Computed values

TaWSe4 (P-3m1), +1% biaxial strain in the (0001) plane
functional: r²SCAN+D3(BJ)
density of states within about 0.4 eV of the Fermi level: 0.342 states/eV per atom
energy relative to the unstrained cell: 2.997 meV/atom
mean in-plane stress, positive in tension: 2.256 GPa